Simulation summary

non-crystalline InGaZnO4 formed by cooling at 270 kelvin per picosecond, In atom (neighbours O at 2.03, 2.03, 2.09 and 2.41 Å; nearest metal In at 2.83 Å; 3.02 Å from the defect) at an O vacancy holding one H (charge 0; as H on metal; the missing O was bonded to 1 In, 1 Ga and 1 Zn; nearest metals Zn at 1.4 Å, Ga at 2.0 Å, In at 3.0 Å, In at 3.2 Å and Ga at 3.3 Å) / LAK on r2SCAN geometries (remark: not checked against measurements; a learned potential made the glass; it may ionize in a larger cell; the isotropic part lacks core polarization; this form is never the stable one in HSE06) / isotropic hyperfine interaction with the indium-115 nucleus: 1281 MHz / principal ¹¹⁵In hyperfine coupling constant of least magnitude: 1221 MHz / principal hyperfine parameter A_ii of ¹¹⁵In (second largest in magnitude): 1228 MHz / largest-magnitude eigenvalue of the In-115 hyperfine matrix: 1394 MHz
amorphous In-Ga-Zn oxide (In:Ga:Zn = 2:1:3), In atom (neighbours O at 2.05, 2.06, 2.11, 2.23 and 2.63 Å; nearest metal In at 3.30 Å; 7.67 Å from the defect) at an O vacancy holding one H (charge 0; as H on metal; the missing O was bonded to 3 In and 1 Zn; nearest metals In at 2.0 Å, In at 2.1 Å, Zn at 2.4 Å, Zn at 3.2 Å and Zn at 3.2 Å) / r2SCAN (remark: not checked against measurements; a learned potential made the glass; it may ionize in a larger cell; this method's Ga and In couplings were 30 to 70% too small in two measured radicals; the isotropic part lacks core polarization; this form is never the stable one in HSE06) / isotropic hyperfine interaction with the indium-115 nucleus: 99.0 MHz / principal ¹¹⁵In hyperfine coupling constant of least magnitude: 98.0 MHz / principal hyperfine parameter A_ii of ¹¹⁵In (second largest in magnitude): 98.0 MHz / largest-magnitude eigenvalue of the In-115 hyperfine matrix: 101 MHz
amorphous InGaZnO_x (In/Ga/Zn molar ratio 2/1/1), In atom (neighbours O at 2.07, 2.09, 2.20, 2.23, 2.26 and 2.30 Å; nearest metal In at 3.17 Å; 2.73 Å from the defect) at interstitial H (charge 0; as H on metal; nearest metals Zn at 1.7 Å, In at 2.5 Å, Ga at 2.6 Å, In at 2.7 Å and In at 2.7 Å) / HSE06 on r2SCAN geometries (remark: a learned potential made the glass; this method's Ga and In couplings were 30 to 70% too small in two measured radicals; the isotropic part lacks core polarization; this form is never the stable one in HSE06) / isotropic hyperfine interaction with the indium-115 nucleus: -45.1 MHz / principal ¹¹⁵In hyperfine coupling constant of least magnitude: -43.8 MHz / principal hyperfine parameter A_ii of ¹¹⁵In (second largest in magnitude): -45.4 MHz / largest-magnitude eigenvalue of the In-115 hyperfine matrix: -46.0 MHz
amorphous In-Ga-Zn oxide (In:Ga:Zn = 1:1:2), In atom (neighbours O at 2.09, 2.09, 2.28 and 2.34 Å; nearest metal Zn at 3.00 Å; 1.6 Å from the defect) with the most spin in its sphere at an O vacancy holding one H (charge 0; as H on metal; the missing O was bonded to 1 In and 2 Zn; nearest metals In at 1.6 Å, Zn at 2.2 Å, Zn at 2.4 Å, Zn at 3.1 Å and Ga at 3.4 Å) / HSE06 on r2SCAN geometries (remark: not checked against measurements; a learned potential made the glass; it may ionize in a larger cell; this method's Ga and In couplings were 30 to 70% too small in two measured radicals; the isotropic part lacks core polarization; this form is never the stable one in HSE06) / isotropic hyperfine interaction with the indium-115 nucleus: 3608 MHz / principal ¹¹⁵In hyperfine coupling constant of least magnitude: 3527 MHz / principal hyperfine parameter A_ii of ¹¹⁵In (second largest in magnitude): 3533 MHz / largest-magnitude eigenvalue of the In-115 hyperfine matrix: 3765 MHz
non-crystalline In-Ga oxide of metal composition In:Ga = 1:2, In atom (neighbours O at 2.14, 2.17, 2.18, 2.19, 2.24 and 2.32 Å; nearest metal Ga at 3.10 Å; 4.77 Å from the defect) at an O vacancy holding one H (charge 0; as H on metal; the missing O was bonded to 2 In and 1 Ga; nearest metals Ga at 1.6 Å, In at 2.2 Å, In at 2.7 Å, Ga at 3.1 Å and Ga at 3.4 Å) / LAK on r2SCAN geometries (remark: not checked against measurements; a learned potential made the glass; the isotropic part lacks core polarization; this form is never the stable one in HSE06) / isotropic hyperfine interaction with the indium-115 nucleus: 91.0 MHz / principal ¹¹⁵In hyperfine coupling constant of least magnitude: 88.0 MHz / principal hyperfine parameter A_ii of ¹¹⁵In (second largest in magnitude): 88.0 MHz / largest-magnitude eigenvalue of the In-115 hyperfine matrix: 97.0 MHz
amorphous InGaZnO_x (In/Ga/Zn molar ratio 1/2/1), In atom (neighbours O at 2.07, 2.08, 2.12, 2.14 and 2.18 Å; nearest metal Zn at 2.87 Å; 5.19 Å from the defect) at an O vacancy holding one H (charge 0; as H on metal; the missing O was bonded to 1 In and 2 Ga; nearest metals Ga at 1.9 Å, In at 2.6 Å, Ga at 2.7 Å, In at 3.0 Å and In at 3.6 Å) / r2SCAN (remark: not checked against measurements; a learned potential made the glass; this method's Ga and In couplings were 30 to 70% too small in two measured radicals; the isotropic part lacks core polarization; this form is never the stable one in HSE06) / isotropic hyperfine interaction with the indium-115 nucleus: 37.2 MHz / principal ¹¹⁵In hyperfine coupling constant of least magnitude: 31.7 MHz / principal hyperfine parameter A_ii of ¹¹⁵In (second largest in magnitude): 33.0 MHz / largest-magnitude eigenvalue of the In-115 hyperfine matrix: 46.8 MHz
amorphous InGaZnO_x (In/Ga/Zn molar ratio 2/1/2), In atom (neighbours O at 2.01, 2.06, 2.08 and 2.09 Å; nearest metal Ga at 3.20 Å; 2.88 Å from the defect) at interstitial H (charge 0; as H on metal; nearest metals Zn at 1.7 Å, Ga at 2.0 Å, In at 2.9 Å, In at 3.0 Å and Ga at 3.2 Å) / LAK on r2SCAN geometries (remark: a learned potential made the glass; the structure isn't a minimum in HSE06; the isotropic part lacks core polarization; this form is never the stable one in HSE06) / isotropic hyperfine interaction with the indium-115 nucleus: -27.0 MHz / principal ¹¹⁵In hyperfine coupling constant of least magnitude: -26.6 MHz / principal hyperfine parameter A_ii of ¹¹⁵In (second largest in magnitude): -26.9 MHz / largest-magnitude eigenvalue of the In-115 hyperfine matrix: -27.6 MHz